* In3N2P in P3m1, +3% uniaxial deformation along [11-20]: GGA-PBEsol density of states within about 0.4 eV of the Fermi energy 0.076 states/eV per atom, energy difference ΔE with respect to the unstrained lattice 5.452 meV atom⁻¹, tension-positive uniaxial stress 3.116 GPa
* ordered MgS0.6Se0.2Te0.2 in Imm2, +4.5% [100]/[010] shear strain: r²SCAN lowest q = 0 optical phonon frequency ν_opt (minus sign if imaginary) 50.13 1/cm, average ε_∞ 4.176, n_avg (long-wavelength limit, mean over directions) 2.043
* intermetallic MgScZnSn in F-43m: AM05 volume per atom 20 Å³/atom
* EuPdGe3 (europium palladium germanide) in I4mm: GGA-PBEsol (remark: without LO-TO splitting) top zone-centre optical mode 237 1/cm
* Cs2CdZn2O4 (cesium cadmium zinc oxide) in C2/m: r²SCAN electron effective mass 0.35 m_e
* ordered Na2LiP0.5Sb0.5 in Amm2: HSE06 theoretical bandgap energy 1.2 eV
* Ta3Ru in Fm-3m, on the lattice of Ta3Nb: GGA-PBEsol electron-phonon coupling parameter 0.288, mean free path of electrons at 300 K 9.989 nm
* PbZn4Te5 in Imm2, on the lattice of HgZn4Te5: GGA-PBEsol theoretical E_g (direct) 1.499 eV